{"formula": "TaMo2", "sg": "No. 164", "xc": "r2SCAN meta-GGA", "volume [A^3/atom]": 16.3}